Calculated properties

Crystal	Space group	Theory	Result
Ru-Zn compound RuZn3	Pm-3m	GGA-PBEsol	logarithmic average phonon frequency ω_log 12.5 meV; clean-limit London penetration depth 48 nm; superconducting coherence length in the clean limit 3834 nm; λ × mean-squared phonon energy 78 meV²
Hf-Ta-Mo compound HfTaMo	Imma	GGA-PBEsol	logarithmic average phonon frequency ω_log 14.5 meV; clean-limit London penetration depth 51 nm; superconducting coherence length in the clean limit 832 nm; λ × mean-squared phonon energy 123 meV²; pair-breaking current density in the absence of defects 5 MA/cm²
NaSnTe2 (sodium tin telluride)	R-3m	GGA-PBEsol	logarithmic average phonon frequency ω_log 7.5 meV; clean-limit London penetration depth 74 nm; superconducting coherence length in the clean limit 868 nm; λ × mean-squared phonon energy 42 meV²
Ba2Rh3Cd	R-3m	GGA-PBEsol	logarithmic average phonon frequency ω_log 8.5 meV; clean-limit London penetration depth 88 nm; superconducting coherence length in the clean limit 485 nm; superconducting gap variation over the Fermi surface 154 %; λ × mean-squared phonon energy 45 meV²
Ca-Zn-Al compound CaZn2Al2	I4/mmm	GGA-PBEsol	logarithmic average phonon frequency ω_log 18.6 meV; λ × mean-squared phonon energy 163 meV²
C15 W2Zr	-	GGA-PBEsol	logarithmic average phonon frequency ω_log 17.5 meV; λ × mean-squared phonon energy 79 meV²
Ta-Nb compound Ta2Nb	Fmmm	GGA-PBEsol	logarithmic average phonon frequency ω_log 13.1 meV; clean-limit London penetration depth 33 nm; superconducting coherence length in the clean limit 38 nm; superconducting gap variation over the Fermi surface 23 %; λ × mean-squared phonon energy 241 meV²
SrPdN (strontium palladium nitride)	P42/mmc	GGA-PBEsol	logarithmic average phonon frequency ω_log 23.7 meV; λ × mean-squared phonon energy 153 meV²
Ti6PtTe (titanium platinum telluride)	Pm-3	GGA-PBEsol	logarithmic average phonon frequency ω_log 21.4 meV; clean-limit London penetration depth 72 nm; superconducting coherence length in the clean limit 2499 nm; λ × mean-squared phonon energy 201 meV²
Ti-Tc-Pt compound Ti2TcPt	Fm-3m	GGA-PBEsol	logarithmic average phonon frequency ω_log 14.6 meV; clean-limit London penetration depth 53 nm; superconducting coherence length in the clean limit 206 nm; superconducting gap variation over the Fermi surface 60 %; λ × mean-squared phonon energy 195 meV²
Zr3Te2 (zirconium telluride)	I4/mmm	GGA-PBEsol	logarithmic average phonon frequency ω_log 12.1 meV; λ × mean-squared phonon energy 62 meV²
Li-Al compound Li3Al	Fm-3m	GGA-PBEsol	logarithmic average phonon frequency ω_log 19.2 meV; clean-limit London penetration depth 36 nm; superconducting coherence length in the clean limit 471 nm; superconducting gap variation over the Fermi surface 25 %; λ × mean-squared phonon energy 335 meV²
Ac-Cu compound Ac2Cu	I4/mmm	GGA-PBEsol	logarithmic average phonon frequency ω_log 6.0 meV; clean-limit London penetration depth 72 nm; superconducting coherence length in the clean limit 52 nm; superconducting gap variation over the Fermi surface 22 %; λ × mean-squared phonon energy 51 meV²
Hf4PdAl	I422	GGA-PBEsol	logarithmic average phonon frequency ω_log 10.1 meV; clean-limit London penetration depth 108 nm; superconducting coherence length in the clean limit 25 nm; superconducting gap variation over the Fermi surface 29 %; λ × mean-squared phonon energy 150 meV²
Be2Sc3Si2As	R-3m	GGA-PBEsol	logarithmic average phonon frequency ω_log 29.2 meV; λ × mean-squared phonon energy 313 meV²
Sc3BeAl3Ge2	P-62m	GGA-PBEsol	logarithmic average phonon frequency ω_log 25.1 meV; λ × mean-squared phonon energy 233 meV²
Li-Cu-Al compound Li2CuAl	R-3m	GGA-PBEsol	logarithmic average phonon frequency ω_log 22.4 meV; λ × mean-squared phonon energy 300 meV²
AuCu3-type Sn3Th	-	GGA-PBEsol	logarithmic average phonon frequency ω_log 9.3 meV; clean-limit London penetration depth 35 nm; superconducting coherence length in the clean limit 470 nm; superconducting gap variation over the Fermi surface 37 %; λ × mean-squared phonon energy 71 meV²
La-Th-In compound La5ThIn2	P4/mmm	GGA-PBEsol	logarithmic average phonon frequency ω_log 7.5 meV; clean-limit London penetration depth 85 nm; superconducting coherence length in the clean limit 18 nm; superconducting gap variation over the Fermi surface 22 %; λ × mean-squared phonon energy 93 meV²
zirconium silicon telluride (ZrSiTe)	P4/nmm	GGA-PBEsol	logarithmic average phonon frequency ω_log 18.9 meV; λ × mean-squared phonon energy 63 meV²
Li2ZnB2 (lithium zinc boride)	R-3m	GGA-PBEsol	logarithmic average phonon frequency ω_log 11.1 meV; clean-limit London penetration depth 49 nm; superconducting coherence length in the clean limit 47 nm; superconducting gap variation over the Fermi surface 96 %; λ × mean-squared phonon energy 1810 meV²
LaIr3Zn2	P6/mmm	GGA-PBEsol	logarithmic average phonon frequency ω_log 5.1 meV; clean-limit London penetration depth 69 nm; superconducting coherence length in the clean limit 34 nm; superconducting gap variation over the Fermi surface 147 %; λ × mean-squared phonon energy 84 meV²
Ti-Tc compound TiTc	Pm-3m	GGA-PBEsol	logarithmic average phonon frequency ω_log 22.4 meV; clean-limit London penetration depth 30 nm; superconducting coherence length in the clean limit 1190 nm; λ × mean-squared phonon energy 254 meV²
LiCoSi (lithium cobalt silicide)	P4/nmm	GGA-PBEsol	logarithmic average phonon frequency ω_log 21.9 meV; λ × mean-squared phonon energy 167 meV²